{"formula": "Au4SnSb", "sg": "R3", "case": "at 6 GPa", "xc": "r²SCAN", "change in volume [%]": -5.373}
{"formula": "AgSbSe2", "sg": "P3m1", "case": "at 6 GPa", "xc": "PBEsol", "change in volume [%]": -10.86}
{"formula": "ordered Zr0.5Ti0.5N", "sg": "P4/mmm", "case": "at 1.5 GPa", "xc": "PBEsol", "change in volume [%]": -0.534}
{"formula": "SiGeN2F2", "sg": "Cmmm", "case": "at 6 GPa", "xc": "PBE+D3(BJ)", "change in volume [%]": -5.398}